DFT results

Task: estimate the r2SCAN result for Li₃NbO₄ (space group C2/m).
Answer: theoretical Eg 4.4 eV

Task: estimate the r2SCAN result for PdAl₄F₁₅ (space group C2).
Answer: theoretical Eg 0.6 eV

Q: What does r2SCAN give for Ba₃PbZrS₆ (space group R-3c)?
A: The theoretical Eg is 1.7 eV.

Task: estimate the HSE06 result for Nb4O9(O2) (space group P1).
Answer: theoretical Eg 3.6 eV

Q: What does HSE06 give for USc₆C₆ (space group R-3)?
A: The theoretical Eg is 0.7 eV.

Task: estimate the HSE06 result for ZrTi₂O₆ (space group P1).
Answer: theoretical Eg 4.4 eV

Q: What does HSEsol give for LiMgInTe₃ (space group P1)?
A: The theoretical Eg is 2.3 eV.

Task: estimate the HSE06 result for LiCu₂SbS₄ (space group I-42m).
Answer: theoretical Eg 1.5 eV

Task: estimate the r2SCAN result for CuZn₂CoS₄ (space group I-42m).
Answer: theoretical Eg 0.0 eV

Task: estimate the r2SCAN+U result for CuVO₃ (space group Pnma).
Answer: theoretical Eg 0.8 eV

Q: What does r2SCAN give for NiAgAl (space group P4mm)?
A: The theoretical Eg is 0.0 eV.

Q: What does r2SCAN give for Ba₂LuSi₂O₆F₃ (space group P4/mmm)?
A: The theoretical Eg is 4.9 eV.

Q: What does r2SCAN give for Hg3MoTe2 (space group P-6m2)?
A: The theoretical Eg is 1.2 eV.

Task: estimate the r2SCAN result for Fe₂Ni₃Al (space group C2/m).
Answer: theoretical Eg 0.0 eV

Task: estimate the HSE06 result for BSe (space group C2/m).
Answer: theoretical Eg 3.3 eV

Q: What does r2SCAN+rVV10 give for K2BaB3CN2 (space group C2)?
A: The theoretical Eg is 0.0 eV.